DFT results

Crystal	Symmetry	Case	Theory	Remark	Result
Pb	Fm-3m	(110) top surface, current along [1-10], single crystal with fully diffuse surfaces	r2SCAN + a Boltzmann size-effect model	not checked against measurements; the phonons aren't converged; the lattice has imaginary phonons at 295 K in one or more functionals	square-wire resistivity at 295 K and 5 nm linewidth 34.8 μΩ cm; square-wire resistivity at 295 K and 10 nm linewidth 25.8 μΩ cm; square-wire resistivity at 295 K and 20 nm linewidth 21.5 μΩ cm
Rh2Si	Pnma	(111) surface orientation, in-plane transport direction orthogonal to [1-10], no grain boundaries, purely diffuse surface scattering	r2SCAN + a Boltzmann size-effect model	not checked against measurements; its bulk resistivity comes from a calculation that missed its lab check	square-wire resistivity at 295 K and 5 nm linewidth 67.4 μΩ cm; square-wire resistivity at 295 K and 10 nm linewidth 56.0 μΩ cm; square-wire resistivity at 295 K and 20 nm linewidth 50.5 μΩ cm
Ta2Be	I4/mcm	(111) top surface, current along [10-1], single crystal with fully diffuse surfaces	r2SCAN + a Boltzmann size-effect model	not checked against measurements; its bulk resistivity comes from a calculation that missed its lab check	square-wire resistivity at 295 K and 5 nm linewidth 54.0 μΩ cm; square-wire resistivity at 295 K and 10 nm linewidth 41.9 μΩ cm; square-wire resistivity at 295 K and 20 nm linewidth 36.0 μΩ cm
Mo2CoB2	Immm	monocrystalline, zero surface specularity, mean over crystallographic orientations	PBEsol + a Boltzmann size-effect model	not checked against measurements; its bulk resistivity comes from a calculation that missed its lab check	square-wire resistivity at 295 K and 5 nm linewidth 41.1 μΩ cm; square-wire resistivity at 295 K and 10 nm linewidth 30.0 μΩ cm; square-wire resistivity at 295 K and 20 nm linewidth 24.5 μΩ cm; square-wire resistivity at 295 K and 50 nm linewidth 21.4 μΩ cm
hcp osmium	-	monocrystalline, zero surface specularity, mean over crystallographic orientations	RPBE + a Boltzmann size-effect model	not checked against measurements	square-wire resistivity at 295 K and 5 nm linewidth 19.8 μΩ cm; square-wire resistivity at 295 K and 10 nm linewidth 13.8 μΩ cm; square-wire resistivity at 295 K and 20 nm linewidth 10.8 μΩ cm; square-wire resistivity at 295 K and 50 nm linewidth 9.05 μΩ cm
Ta3B2	P4/mbm	monocrystalline, zero surface specularity, mean over crystallographic orientations	PBEsol + a Boltzmann size-effect model	not checked against measurements; its bulk resistivity comes from a calculation that missed its lab check	square-wire resistivity at 295 K and 5 nm linewidth 38.9 μΩ cm; square-wire resistivity at 295 K and 10 nm linewidth 23.9 μΩ cm; square-wire resistivity at 295 K and 20 nm linewidth 16.2 μΩ cm; square-wire resistivity at 295 K and 50 nm linewidth 11.6 μΩ cm
SrNi3Ge2	P63/mmc	(10-11) top surface, current along [-12-10], single crystal with fully diffuse surfaces	r2SCAN + a Boltzmann size-effect model	not checked against measurements; its bulk resistivity comes from a calculation that missed its lab check	square-wire resistivity at 295 K and 5 nm linewidth 21.8 μΩ cm; square-wire resistivity at 295 K and 10 nm linewidth 15.1 μΩ cm; square-wire resistivity at 295 K and 20 nm linewidth 11.6 μΩ cm
Pd5ZnP	P4/mmm	averaged over orientations, single crystal with fully diffuse surfaces	r2SCAN + SOC + a Boltzmann size-effect model	not checked against measurements; its bulk resistivity comes from a calculation that missed its lab check	square-wire resistivity at 295 K and 5 nm linewidth 45.0 μΩ cm; square-wire resistivity at 295 K and 10 nm linewidth 28.6 μΩ cm; square-wire resistivity at 295 K and 20 nm linewidth 20.2 μΩ cm; square-wire resistivity at 295 K and 50 nm linewidth 15.3 μΩ cm
MnP-type PdSi	Pnma	(110) top surface, current along [001], single crystal with fully diffuse surfaces	r2SCAN + a Boltzmann size-effect model	not checked against measurements; its bulk resistivity comes from a calculation that missed its lab check	square-wire resistivity at 295 K and 5 nm linewidth 36.0 μΩ cm; square-wire resistivity at 295 K and 10 nm linewidth 27.0 μΩ cm; square-wire resistivity at 295 K and 20 nm linewidth 21.9 μΩ cm
Cu3Au-type ZrIr3	-	(111) surface orientation, in-plane transport direction orthogonal to [10-1], no grain boundaries, purely diffuse surface scattering	r2SCAN + a Boltzmann size-effect model	not checked against measurements; its bulk resistivity comes from a calculation that missed its lab check	square-wire resistivity at 295 K and 5 nm linewidth 26.1 μΩ cm; square-wire resistivity at 295 K and 10 nm linewidth 17.7 μΩ cm; square-wire resistivity at 295 K and 20 nm linewidth 13.4 μΩ cm
gamma-TiCu	-	monocrystalline, zero surface specularity, mean over crystallographic orientations	PBEsol + a Boltzmann size-effect model	not checked against measurements; its bulk resistivity comes from a calculation that missed its lab check	square-wire resistivity at 295 K and 5 nm linewidth 37.7 μΩ cm; square-wire resistivity at 295 K and 10 nm linewidth 26.8 μΩ cm; square-wire resistivity at 295 K and 20 nm linewidth 21.4 μΩ cm; square-wire resistivity at 295 K and 50 nm linewidth 18.4 μΩ cm
L12 Mg3In	Pm-3m	averaged over orientations, single crystal with fully diffuse surfaces	r2SCAN + a Boltzmann size-effect model	not checked against measurements; its bulk resistivity comes from a calculation that missed its lab check	square-wire resistivity at 295 K and 5 nm linewidth 25.1 μΩ cm; square-wire resistivity at 295 K and 10 nm linewidth 15.6 μΩ cm; square-wire resistivity at 295 K and 20 nm linewidth 10.7 μΩ cm; square-wire resistivity at 295 K and 50 nm linewidth 7.84 μΩ cm